Within HISS, an O vacancy near the interface of amorphous Al2O3 on β-Ga2O3(-201) (0.8 Å into the β-Ga2O3 from interface 2, at a site bonded to 3 Ga) (remark: one site in one model; includes a wider rearrangement of the stack; the same calculation in HSE06 missed its lab check) is found to have a (+2/0) defect level above E_V of β-Ga2O3 of 3.95 eV.